First-principles data

1. HfTaC2 (P4/nmm), 2 + 2 superlattice: PBEsol elastic Debye temperature 583.3 K